Simulation summary

[r2SCAN meta-GGA] Y3Cu2 (space group Cmmm): E_f = -0.2 eV atom⁻¹
[r2SCAN meta-GGA] TiMoS3 (space group P21/m): B0 = 95 GPa
[r2SCANh] Cd16ZnBe7O24 (space group Pm): E_f = -1.7 eV atom⁻¹
[r2SCAN meta-GGA] LaAuZnP2 (space group P3m1): calculated smallest direct band-gap energy Eg,dir = 0.13 eV, calculated Eg (with SOC) = 0.06 eV
[r2SCAN+rVV10, against HSE06's band edges] Sr2(O2)F2 (space group C2/m), interstitial hydrogen atom (H(i)): ionisation energy of the defect's deepest level with respect to the closer band edge = 2.05 eV, EA − EV = 2.05 eV, E_f(H_i⁺, EF = E_VBM) = -0.16 eV
[r2SCAN, harmonic] BaCu2Ga2 (space group I4/mmm): r2SCAN wavenumber of the lowest Γ-point optical phonon (negative when imaginary) = -41 cm-1, highest optical phonon frequency at the Gamma point calculated with r2SCAN without LO/TO splitting = 222 cm-1, lowest r2SCAN phonon frequency at zone-boundary points q = G/2 (negative if imaginary) = -52 cm-1, phonon ω_min (r2SCAN, negative if imaginary, else 0) = -52 cm-1, maximum phonon frequency (r2SCAN) = 223 cm-1
[HSE06 hybrid DFT] RbNbSBr4 (space group P4/n): calculated bandgap = 2.8 eV
[r2SCAN meta-GGA] (111) Sr3In2(AsO4)4 surface (space group P21/c): E_surf = 0.8 J/m²
[r2SCAN meta-GGA] Cd2TiO4 (space group Pbam), neutral O vacancy, O-rich: defect formation energy = 3.9 eV
[HSE06 hybrid DFT] In2SiTe6 (space group C2/c): calculated smallest direct band-gap energy Eg,dir = 1.40 eV
[r2SCAN+rVV10] SbAs3Te6 (space group P21/m): elongation of the crystal's equilibrium form = 1.45, flatness of the equilibrium crystal habit = 1.46, surface area fraction of the dominant form on the equilibrium crystal shape = 31 %, weighted surface energy γ̄ (Wulff shape) = 0.27 J/m², E_form (5 nm NP) = 0.067 eV atom⁻¹, degree of sphericity of the equilibrium crystal habit = 0.86
[r2SCAN meta-GGA] YTa3O9 (space group P21): magnetization M = 0.0 μB/atom
[r2SCAN+rVV10] CO2 (space group Pa-3), (302) surface: E_surf = 0.1 J/m²
[r2SCAN meta-GGA] pyrite-type PdSb2, neutral antimony-site vacancy (V(Sb)): vacancy-induced change in total magnetic moment = 0.00 Bohr magnetons
[DFT-LDA] (013) ordered Ga0.75Al0.25N surface (space group Pm): E_surf = 2.2 J/m²
[r2SCAN meta-GGA] CoAsS (space group Pca21), neutral sulfur-site vacancy (V(S)), S-rich chemical potentials: defect formation energy = 3.5 eV
[DFT (PBEsol)] SrNi3 (space group R-3m): maximum on-site magnetic moment = 0.39 Bohr magnetons, net magnetization = 0.15 T, unsigned degree of spin polarisation at EF = 43 %, E(lowest non-FM order) − E(FM) = 8 meV per magnetic atom
[r2SCAN (on a learned potential's structures, which DFT didn't relax again where its forces were small, with any size correction from that potential's own relaxations)] Ti3SnO8 (space group P2) (remark: here with no correction for the supercell's size): interstitial Cu migration barrier along the lowest-energy path = 0.762 eV
[r2SCAN+rVV10] ScCdSn (space group Cmmm): E_f = -0.5 eV atom⁻¹
[r2SCAN meta-GGA] (111) Cr2B surface (space group I4/mcm), without spin polarization: workfunction = 4.4 eV; vs experimental value: Cr2B (phase not stated): work function 2.58 eV (298 K)
[r2SCAN meta-GGA] Ti5Sb (space group Cmmm): G-modulus = 51 GPa, Young's modulus = 132 GPa
[r2SCAN+rVV10] Hg2ZnTe3 (space group Cc), interstitial silver atom (Ag(i)): interstitial silver binding energy = -1.40 eV, relaxation volume of one Ag interstitial = 19.0 Å3, net cell magnetic moment change ΔM for one added Ag atom = 0.00 Bohr magnetons
[r2SCAN meta-GGA] (110) quadruple perovskite SmCu3Mn4O12 surface: E_surf = 1.5 J/m²
[r2SCANh] CuHg2GaS4 (space group Pmn21): calculated bandgap = 0.9 eV
[r2SCAN meta-GGA] ScCo3 (space group Pm-3m): E_f = 0.0 eV atom⁻¹
[r2SCAN meta-GGA] scheelite-type BaMoO4 (space group I41/a): mass density = 4.90 g cm⁻³, ΔE vs. competing phases = -114 meV/atom, E_coh = 5.91 eV atom⁻¹; vs experimental value: density 4.87 g/cm³ (scheelite, X-ray density, X-ray diffraction)
[HSE06 hybrid DFT] Li3NbO4 (space group I-43m): calculated bandgap = 5.7 eV
[HSE06 hybrid DFT] ScInSe2 (space group R-3m): calculated smallest direct band-gap energy Eg,dir = 1.46 eV
[r2SCAN+rVV10] Ga2Se5 (space group P-1): calculated smallest direct band-gap energy Eg,dir = 1.93 eV
[r2SCAN meta-GGA] TiNi2Rh (space group P4/mmm): E_f = -0.6 eV atom⁻¹
[r2SCAN+U] Sm2V2O7 (space group Fd-3m) (remark: 4f levels left out): calculated smallest direct band-gap energy Eg,dir = 0.49 eV
[r2SCAN meta-GGA] TmPt3Ga2 (space group P63/mmc), neutral gallium-site vacancy (V(Ga)), Ga-rich chemical potentials: defect formation energy = 1.8 eV